formula & space group & functional & ΔE_f [eV atom⁻¹] & measured \\
\hline
RhPdCuSn & F-43m, No. 216 & r²SCAN & -0.36 & - \\
Cs2S (cesium sulfide) & R-3m, No. 166 & rev-vdW-DF2 & -1.08 & Cs2S (Pnma): formation enthalpy = -87 kcal/mol, or -1.26 eV/atom (298 K) \\
SrNiGe & Pnma, No. 62 & r²SCAN & -0.55 & - \\
EuAlSiH & P3m1, No. 156 & r²SCAN & -0.57 & - \\
TlInF6 & R-3, No. 148 & GGA-PBEsol & -2.13 & - \\
NaAg2TaTe4 & I-42m, No. 121 & r2SCAN+rVV10 & -0.39 & - \\
Ca2BeGe2O7 & P-42_1m, No. 113 & r²SCAN & -2.61 & - \\
LiAlS2 & Pna21 & r²SCAN & -1.48 & - \\
Na3Bi4Te8 & P-3m1, No. 164 & r²SCAN & -0.52 & - \\
SrMg3SnSbF & P4/nmm, No. 129 & r²SCAN & -1.33 & - \\
K3ScBr6 & P2_1/c, No. 14 & HSE & -1.93 & - \\
CaTa3Mo2N4 & P2_1/m, No. 11 & GGA-PBE & -0.88 & - \\